First-principles data

Compound	Symmetry	Functional	Elastic stiffness c44 [GPa]	Poisson's ratio ν_H in the Hill approximation
Pd9GaSn2	P4/mmm	PET-MAD-S 1.6 (machine-learned potential)	68.04	0.333